Simulation summary

optB88-vdW predicts that the Li-In-Mn-Rh compound LiInMn4Rh6 (I4/mmm) (remark: doubtful: it includes the strain energy of another functional's geometry) has an energy relative to the composition-weighted average of InMn2Rh3 and LiMn2Rh3 in their P4/mmm forms of -26.19 meV per atom.